Simulation summary

* Hf5C2N3 (C2/m), S substituting for C, 1 in 6: r2SCAN substitution energy 0.55 eV
* In₃Al₂PAs₄ (010) (No. 8), 8.4-Å-thick slab: HSE03 calculated minimum direct band gap 1.784 eV